Formula & Space group & Method & Remark & Result \\
\hline
thallium pentaphosphide & No. 26 & r2SCAN & - & pressure derivative of the band gap -112 meV/GPa; calculated band gap volume deformation potential 2.18 eV; calculated change in the smallest direct energy gap per unit volumetric strain -0.17 eV; K 19.4 GPa \\
ZrMgSe3 & No. 11 & r2SCAN+rVV10 & - & electron mass parallel to the b-axis 0.26 m₀; a-axis electron effective mass 3.5 m₀; out-of-plane (⊥ ab) electron effective mass m* 6.1 m₀ \\
Nb2Ge & No. 62 & r2SCAN & - & Nb-4d N(EF) per eV per Nb atom 0.49; Ge-4s N(EF) per eV per Ge atom 0.006; Ge-4p N(EF) per eV per Ge atom 0.068 \\
AlCrTaC & No. 186 & r2SCAN & - & Cr spin moment magnitude (with SOC) 1.77 μB \\
ZrLi2Cs2Te4 & No. 21 & r2SCAN with spin–orbit coupling & - & magnitude of the valence-band spin splitting 6 meV; valence-band spin-splitting coefficient α 0.16 eV Å; conduction-band spin splitting 4 meV \\
Sn4Ru & No. 139 & r2SCAN & - & N(EF) 0.44 per eV per atom \\
InMgAg2S4 & No. 82 & r2SCAN & - & S-site field-gradient asymmetry parameter 0.95; modulus of the sulfur nuclear quadrupole coupling e²Qq/h 9.37 MHz; highest ν_NQR(S) 5.34 MHz \\
Sc4IrPt3 & Pmmm & r2SCAN & - & ε′(633 nm) -7.8; optical dielectric constant (imaginary part, 633 nm) 8.5 \\
In5IrNa & No. 123 & r2SCAN & - & interband part of Im ε(ω) at a photon energy of 3 eV 12; interband part of Im ε(ω) at a photon energy of 5 eV 4.4 \\
Na2NiN6H14 & No. 87 & r2SCAN+rVV10 shifted to the HSE06 gap & - & refractive index in the long-wavelength limit 1.63; ε_inf 2.67; refractive index at 589 nm 1.66; Δn(λ → ∞) 0.027; double refraction for 589 nm light 0.026; Abbe number (νd) 29 \\
Hf3Mn2Si4 & C2/m & r2SCAN & - & Hf-5d N(EF) per eV per Hf atom 0.60; Mn-3d N(EF) per eV per Mn atom 0.89; Si-3p N(EF) per eV per Si atom 0.11 \\
Ga5In2 & No. 12 & r2SCAN & - & ε′(633 nm) -39; optical dielectric constant (imaginary part, 633 nm) 33 \\
C10H8Er2N4O14S & No. 15 & HSE06 & 4f levels left out & calculated Eg 4.64 eV \\
Np2NaF8 & No. 2 & r2SCAN+U & - & Js 0.53 T; spin polarization ratio at the Fermi level 100 % \\
PtPd6Mg3 & No. 11 & r2SCAN & - & resistivity–mean free path product along the worst axis 24.8 ×10⁻¹⁶ Ω m² \\
Al4Ni4Ca3 & No. 217 & r2SCAN & - & interband part of Im ε(ω) at a photon energy of 0.5 eV 96; interband part of Im ε(ω) at a photon energy of 0.75 eV 73; interband part of Im ε(ω) at a photon energy of 1 eV 37; interband part of Im ε(ω) at a photon energy of 1.25 eV 26; interband part of Im ε(ω) at a photon energy of 1.5 eV 19; interband part of Im ε(ω) at a photon energy of 2 eV 11 \\